Simulation summary

SevenNet-0 (machine-learned potential) predicts that AgCuAl2 in No. 156 has a frequency of the lowest Γ-point optical mode (negative values denote imaginary frequencies) of 71.70 cm^-1.